Simulation summary

compound; case; method; remark; band position (harmonic approximation) [cm-1]; harmonic band position after H → D exchange [cm-1]
SiO2(101) (α-cristobalite, 4.9 single silanols/nm²); "band of the O-H stretch of weakly hydrogen-bonded OH bonded to Si (the 2nd highest in wavenumber of 3 such; one mode per cell) at the reacting site after the step Hf-O-H* + TiCl4 → Hf-O-TiCl3* + HCl (earlier: HfCl4 binds at O-H and loses Cl as HCl, then H2O replaces the grafted group's Cl with OH, releasing HCl (three times)), simulation cell of 1.6 nm²"; r2SCAN+rVV10; "such values missed their lab check in r2SCAN+rVV10; the product may have lower forms"; 3723; 2711